1. interstitial H in amorphous Ga-Zn-O with an Ga/Zn atomic ratio of 1/1, realization no. 1 of the 162-atom cell: HSE06 (relaxed in HSE06) + transition-state theory with r2SCAN prefactors (remark: a learned potential made the glass; the activation energy is too high, to judge by measurements) log10 of the diffusivity's Arrhenius prefactor in cm²/s (charge +1, 100 to 400 °C) -0.8
2. diamond cubic silicon (No. 227), Bi<sub>Si</sub>-In<sub>Si</sub> complex, energetically preferred configuration in each charge state: DFT (r2SCAN) lowest principal value of the elastic dipole (positive if it expands the crystal) (charge 0) 14.8 eV, middle principal value of the elastic dipole (positive if it expands the crystal) (charge 0) 16.3 eV, highest principal value of the elastic dipole (positive if it expands the crystal) (charge 0) 16.3 eV
3. reaction Mo(N(CH3)2)4* + H* → Mo(N(CH3)2)3* + HN(CH3)2* on Si-terminated hexagonal MoSi2(10-11): r2SCAN+rVV10//rev-vdW-DF2 (remark: the same calculation in rev-vdW-DF2 missed its lab check; only an estimate, as no saddle converged; further bonds break past the saddle) activation barrier from the separately adsorbed reactants 1.28 eV
4. surface dissociation step H<sub>2</sub>O<sub>2</sub>(ad) → 2 OH(ad) on tungsten(110): RPBE//rev-vdW-DF2 (remark: no saddle, as the path falls straight to the products; a reactant or product has no intact minimum) energy of the proposed path's top relative to the gas-phase reactant -0.42 eV
5. amorphous In-Ga-Zn oxide (In:Ga:Zn = 1:3:6), O atom (bonded to 1 Ga and 3 Zn; 3.49 Å from the defect) at interstitial H (charge -1; as a hydroxyl; nearest metals Ga at 2.5 Å, Zn at 2.5 Å, In at 3.0 Å, In at 3.0 Å and Ga at 3.0 Å): DFT (r2SCAN) (remark: such values missed their lab check; a learned potential made the glass; it may ionize in a larger cell; metals trap two of the electrons, and in HSE06 such forms are almost never as stable as charge +1) quadrupole coupling C_Q of ¹⁷O -2.57 MHz, field-gradient asymmetry η 0.38
6. H/Ir(110) (single adatom): r2SCAN+rVV10 (remark: this method missed its lab check on barriers; the program warned about an electronic state; the slab's magnetism may be an artefact) hopping diffusion barrier in the easiest direction 0.127 eV, hopping diffusion barrier in the second easiest direction 0.424 eV
7. O vacancy near the interface of SiO<sub>2</sub> on Si<sub>0.5</sub>Ge<sub>0.5</sub>(001) strained to Si, 0.9 Å into the Si0.5Ge0.5 from interface 1, total charge 0, reaction: Si-Si + HF → Si-F + H-Si: DFT (r2SCAN) (remark: one path at one site in one model; the reactants have a lower arrangement; not checked against measurements) energy of the initial state relative to the neutral site alone and HF in the gas -0.03 eV
8. hydroxylated monoclinic HfO2(-111), with 2.3 terminal OH and 2.3 bridging OH per nm², band of the bend of CH bonded to two C and Hf (the 2nd highest in wavenumber of 6 such; 2 modes per cell) at the reacting site after the step O-H* + HfCp2Cl2 → O-Hf(C5H5)2Cl* + HCl, 1.3 nm² cell: rev-vdW-DF2 (remark: not checked against measurements; the product may have lower forms) infrared intensity (per cell, field normal to the surface) 0.1 km/mol
9. interstitial Si near the interface of Si4O5N2 on Si(001), 1.6 Å into the Si from interface 1, bonded to 1 N + 1 O + 1 Si at charge +2, bonded to 2 Si at charge -1: hybrid DFT (HSE06) (remark: one site in one model; its depth differs with its charge) net spin moment (charge state +2) 0.00 μB, length of the Si atom's shortest bond, to O (charge state +2) 1.793 Å, intrinsic atomic orbital (IAO) charge of the Si atom (charge state +2) 0.65 e
10. TaN (tantalum nitride) (No. 225), unsupported 1.91-nm-thick nanosheet with (111) faces, made, 15-layer slab, Ta-terminated on both sides: PBEsol + non-self-consistent spin-orbit coupling on rescaled r2SCAN geometries density of states at the Fermi level 0.424 states/(eV atom)
11. gas-phase protolysis WH2Cp2 + PH3 → WH(PH2)Cp2 + H2: PW6B95-D3(BJ)//ωB97X-D3(BJ) (remark: the same calculation in ωB97M-V missed its lab check on transition metals' reaction enthalpies) reaction enthalpy at 298 K -5.4 kJ/mol
12. loss of one H atom from adsorbed CNH<sub>2</sub> to the Pt(111) surface, leaving CNH* and H*: harmonic transition-state theory on optB88-vdW//rev-vdW-DF2 (remark: the same calculation in rev-vdW-DF2 missed its lab check on barriers) log10 of the forward rate constant in s⁻¹ (200 °C) -1.8, log10 of the forward rate constant in s⁻¹ (300 °C) 0.7, log10 of the forward rate constant in s⁻¹ (400 °C) 2.4, log10 of the backward rate constant in s⁻¹ (300 °C, per site at unit coverages) 4.3
13. 4H-silicon carbide, complex formed by Sc replacing Si and vanadium replacing Si, 4H polytype, charge -1, spin 1/2, on the quasi-cubic site of Si and the quasi-cubic site of Si, about C1 symmetry, nucleus: Sc with 4 C at 2.10 to 2.14 Å, part of the defect, 3.09 Å from the atom with the most spin: r2SCAN on HSE06 geometries (remark: not checked against measurements) quadrupole coupling eQVzz/h of ⁴⁵Sc -7.21 MHz
14. single Fe adatom on monolayer h-BN: HSE06+D3(BJ)//r2SCAN+rVV10 (remark: the same calculation in r2SCAN+rVV10 missed its lab check on metal adatoms) adsorption energy from the free atom (negative if bound) 0.034 eV
15. amorphous InGaZnO4 of low density (5.53 g/cm³), O atom (neighbours Zn at 1.96 Å (which has 4 O), Zn at 2.09 Å (4 O), In at 2.11 Å (5 O), In at 2.30 Å (5 O)), defect-free, quenched sample 7, 1 eV broadening, energy scale calibrated to ZnO's measured peak: r2SCAN with a full core hole (remark: such values missed their lab check; a learned potential made the glass) onset of the O K-edge absorption (where the cross-section reaches 0.25 Mb) 531.73 eV, centroid of the O K-edge absorption (over 528 to 548 eV) 538.07 eV, peak energy of the O K-edge absorption (1st of 2 peaks) 534.2 eV, peak energy of the O K-edge absorption (2nd of 2 peaks) 537.5 eV
16. Al1 In1 P2 (No. 115), Ce<sub>In</sub> defect, Δμ<sub>i</sub> = 0 for all elements, relative to the elemental phases: r2SCAN with HSE06 band edges (remark: not checked against measurements) formation energy with Fermi level in mid gap -0.50 eV, most stable charge with Fermi level in mid gap 0.00 e
17. clean Ge(001)-2×1, reaction AlCl3(g) → AlCl2* + Cl* (dissociative adsorption; the two halves go to the two atoms of one dimer) at whichever two nearby dimer atoms give the lowest path (bare Ge and bare Ge), 2.56 nm² cell: transition-state theory on rev-vdW-DF2//r2SCAN+rVV10 (remark: r2SCAN+rVV10 missed its lab check on barriers; the saddle may be that of another motion) log10 of the rate constant of crossing the barrier in s⁻¹ (from the adsorbed state, 300 °C) 8.3, log10 of the rate constant of crossing the barrier in s⁻¹ (from the adsorbed state, 400 °C) 8.9, log10 of the rate constant of crossing the barrier in s⁻¹ (from the adsorbed state, 500 °C) 9.4
18. CH<sub>3</sub>OH(ads) → CH<sub>3</sub>O(ads) + H(ads) on Mo(321) at a PhEt precoverage of 1.2 nm⁻², 1.67 nm² cell, PhEt: ethylbenzene: rev-vdW-DF2 (remark: not checked against measurements) reaction energy (each species adsorbed separately) -1.85 eV
19. C-type yttrium oxide, Co<sub>Y</sub> defect, at the Y site with 6 O neighbors (average distance 2.28 Å), spin moment 4 μB in the 0 charge state and 3 μB in the -1 charge state: DFT (r2SCAN) mass-weighted displacement ΔQ between the charge states (0/-1) 1.75 amu^½ Å, largest displacement of an atom between the charge states (0/-1) 0.23 Å
20. (10-10) face of α-quartz SiO<sub>2</sub> carrying 7.6 vicinal silanol groups per nm², etch step (*O)3Si(OH) + HF(g) + NH3(g) → (*O)3SiF + H2O(g) + NH3(g) (HF replacing OH, with NH3 as the proton's relay), simulation box with 1.31 nm² in-plane area: RPBE//r2SCAN+rVV10 (remark: r2SCAN+rVV10 missed its lab check on barriers; a higher saddle may lie on the way; the saddle covers only a later part of the step; the saddle covers only part of the step) reverse barrier (from the adsorbed products) 1.20 eV
21. layered hexagonal (held flat) GaN with In on 16.7% of the cation sites, clamped to the wurtzite phase's (0001) plane at 0% biaxial strain, one quasi-random Ga40In8N48 cell: DFT (LDA) (remark: not checked against measurements) energy relative to the wurtzite film 554.5 meV per formula unit
22. alpha-alumina, C<sub>Al</sub>-Ge<sub>Al</sub> complex, charge -1, spin 1/2, about C3 symmetry, nucleus: Al with 6 O at 1.84 to 1.98 Å, 3.1 Å from the atom with the most spin, mean of 3 alike: r2SCAN on HSE06 geometries (remark: this charge is never the stable one; the isotropic part lacks core polarization) isotropic ²⁷Al hyperfine coupling a 4.56 MHz, axial ²⁷Al hyperfine coupling b (A∥ = a + 2b) 0.66 MHz
23. carbon substituting for silicon with added hydrogen close to the interface of SiO<sub>2</sub> with the (0001) and (000-1) faces of 4H-SiC, 1.4 Å deep in 4H-SiC, interface 2, C-face (000-1) 4H-SiC/SiO<sub>2</sub>: DFT (r2SCAN) (remark: one site in one model; not checked against measurements) binding energy (positive if bound) relative to a free H atom (charge +1 before and after) 3.32 eV, binding energy (positive if bound) relative to a free H atom (charge 0 before and after) 1.81 eV, binding energy (positive if bound) relative to a free H atom (charge -1 before and after) 2.50 eV, binding energy (positive if bound) relative to a free H atom (Fermi level at mid-gap of 4H-SiC) 1.81 eV, binding energy (positive if bound) relative to a free H atom (Fermi level at the CBM of 4H-SiC) 2.10 eV
24. Al(N(CH3)2)2(Me-amd) adsorbed on Al/Cu-terminated θ-CuAl2(101), Me-amd: N,N'-dimethylacetamidinate: optB88-vdW//rev-vdW-DF2 (remark: the same calculation in rev-vdW-DF2 missed its lab check on binding energies) harmonic free energy of adsorption at 10 Pa (200 °C) -0.50 eV, harmonic free energy of adsorption at 10 Pa (300 °C) -0.13 eV, harmonic free energy of adsorption at 10 Pa (400 °C) 0.24 eV